Simulation summary

HSE06 hybrid DFT predicts that La on Be's site in wurtzite BeO (P63mc) (remark: this charge state isn't settled) has a dNN(La–O) at q = +1 of 2.14 Å, an off-center distance of the La dopant, charge state +1 of 0.06 Å, a dNN(La–O) at q = 0 of 2.18 Å, an off-center distance of the La dopant, charge state 0 of 0.13 Å, a dNN(La–O) at q = -1 of 2.14 Å and an off-center distance of the La dopant, charge state -1 of 0.19 Å.
r2SCAN meta-GGA predicts that La_{Hf} in hafnon (hafnium(IV) silicate) has a dNN(La–O) at q = -1 of 2.30 Å and an off-center distance of the La dopant, charge state -1 of 0.00 Å.